DFT results

Formula & Symmetry & Method & Lattice constant a [Å] & Lattice constant b [Å] & Lattice constant c [Å] & Density [g/cm³] & Mean distance to the nearest neighbour [Å] & Β of the conventional cell [°] \\
\hline
InGaS2Se & Cm & HSE06 & 13.18 & 3.834 & 5.599 & 4.250 & 2.366 & 115.2 \\